Simulation summary

Calculations on monoclinic Y$_2$GeI$_2$ (C2/m, monoclinic) with PET-OMAD-S+D3(BJ) (machine-learned potential) yield a shear modulus (Hill average) of 18.79 GPa, a Young's modulus (Hill average) of 47.26 GPa and a Poisson's ratio (Hill average) of 0.258.
Calculations on Au3CuSn4 (C2/m) with PET-OMAD-S (machine-learned potential) yield a shear modulus (Hill average) of 25.26 GPa, a Young's modulus (Hill average) of 68.95 GPa, a Poisson's ratio (Hill average) of 0.365, a longitudinal speed of sound in a polycrystal of 3.295 km/s, a transverse speed of sound in a polycrystal of 1.520 km/s and an elastic Debye temperature of 183.5 K.
With PET-OMat-S (machine-learned potential), we obtain for orthorhombic Sn$_2$Pb$_2$SSe$_2$Te (Pmmm, orthorhombic) a shear modulus (Hill average) of 21.70 GPa, a Young's modulus (Hill average) of 56.29 GPa, a highest zone-centre vibration of the computed cell of 179.1 cm⁻¹, a Poisson's ratio (Hill average) of 0.297, a longitudinal speed of sound in a polycrystal of 3.325 km/s and a transverse speed of sound in a polycrystal of 1.786 km/s.
With DFT (LDA), we obtain for cubic CdHg$_3$Te$_4$ (P$\bar{4}$3m, cubic) (remark: doubtful) a shear modulus (Hill average) of 12.07 GPa, a Young's modulus (Hill average) of 33.38 GPa, a Poisson's ratio (Hill average) of 0.383, a longitudinal speed of sound in a polycrystal of 2.873 km/s, a transverse speed of sound in a polycrystal of 1.253 km/s and an elastic Debye temperature of 131.3 K.